Task: estimate the HSE06 result for ReNbBiO6 (Pna21).
Answer: volume 12.9 Å^3/atom

Q: What does r2SCAN give for Ni3EuSm4C (Cmcm) (remark: 4f moments left out; the magnetic order is undecided)?
A: The total magnetic moment per atom is 0.85 μ_B/atom.

Task: estimate the r2SCAN result for Zn2Sr2SiN4 (P-1).
Answer: volume 15.1 Å^3/atom

Q: What does HSE06+D3 give for Cu2CdGeTe3Se (Cm)?
A: The calculated minimum direct energy gap is 0.88 eV, the calculated band-gap energy (incl. SOC) is 0.62 eV, the theoretical density is 6.17 g/cm3 and the E_hull (compound itself excluded from the hull) is 8 meV/atom.

Task: estimate the r2SCAN+U result for NiCoIr2O6 (Pmn21).
Answer: volume 10.2 Å^3/atom

Task: estimate the r2SCAN result for hcp cobalt (P63/mmc).
Answer: ΔHf 0.03 eV/atom
As measured, Co (β, fcc, Fm-3m) has a formation enthalpy of 0.11 kcal/mol (298 K, relative to α hexagonal Co).

Q: What does r2SCAN+U give for Cu2Y2O5 (I41/amd)?
A: The calculated minimum direct energy gap is 1.54 eV.

Task: estimate the r2SCAN result for GaSiP (Imm2) (no spin).
Answer: volume 20.2 Å^3/atom

Task: estimate the r2SCAN+rVV10 result for Cs4PtN6(001) surface (I-42d).
Answer: ionization potential (IP) 3.17 eV

Task: estimate the r2SCAN+U result for Sc2FeMnO6 (Pmn21) (remark: the magnetic order is undecided).
Answer: maximum atomic magnetic moment μ_max 3.87 μB, saturation magnetization 0.04 T and energy gain of the FM state over the most stable alternative spin configuration -136 meV per magnetic atom

Task: estimate the r2SCAN result for Nb2TaC3 (C2/m).
Answer: total magnetic moment per atom 0.00 μ_B/atom

Q: What does r2SCAN give for RuSrO5 (P-1)?
A: The maximum atomic magnetic moment μ_max is 0.57 μB, the saturation magnetization is 0.00 T, the absolute spin polarisation at the Fermi level is 0.00 % and the energy gain of the FM state over the most stable alternative spin configuration is -7 meV per magnetic atom.